First-principles data

Formula; Symmetry; System; Method; Remark; E − E(Cm order, 58% unlike pairs) [meV per atom]
Zn3Hg5Se4Te4; Cm; P1 ordered phase, 58% dissimilar pairs; PBEsol; -; -0.003
HgZnSe2; Pm; -; Stillinger-Weber (force field); -; 1.964
NaLi3PtO4; P1; Cm ordered phase, 38% dissimilar pairs; HSE06; doubtful: it includes the strain energy of another functional's geometry; 6.040